r2SCAN predicts that Ru substituting for Hf (6-fold site) in Hf3Ge2 (P4/mbm) (1 in 18) has an a of 7.111 angstrom, a cell parameter along the c axis of 3.653 angstrom, a doped-site bond distance d_avg, averaged over the 6 nearest neighbours of 2.691 angstrom and a relative variation of the volume per atom of -1.501 %. PET-MAD-S 1.6 (machine-learned potential) gives Hf3NiO (No. 63) a volume per atom of 15.4 A^3/atom. PET-MAD-S 1.6+D3(BJ) (machine-learned potential) predicts that tetragonal SnTiO3 (P4mm) has a volume per atom of 13.1 A^3/atom. BLYP predicts that NbTi2C3 (P-3m1) has a near-Fermi-level density of states (DOS, window half-width ≈ 0.4 eV) of 0.285 states/eV per atom.